Crystal & System & Functional & Remark & ¹⁷O C_Q [MHz] \\
\hline
amorphous InGaZnO₄ with a low mass density of 5.24 g cm⁻³ & O atom (bonded to 3 In and 1 Ga; 3.30 Å from the defect) at an O vacancy (charge 0; the missing O was bonded to 2 Ga and 1 Zn; nearest metals Zn at 1.5 Å, Ga at 1.5 Å, Ga at 2.6 Å, In at 3.3 Å and In at 3.8 Å) & HSE06 on r2SCAN geometries & such values missed their lab check; a learned potential made the glass; includes a lasting rearrangement of the glass & 1.37 \\